{"compound": "low-density amorphous structure of InGaZnO₄ at 5.53 grams per cubic centimetre", "system": "O atom (bonded to 1 In and 2 Ga at 1.86 to 2.17 Å), melt-quench model no. 2, without defects", "method": "r²SCAN", "remark": "such values missed their lab check; a learned potential made the glass", "¹⁷O QCC (C_Q) [MHz]": 3.60, "asymmetry ηQ of the quadrupole coupling tensor": 0.24}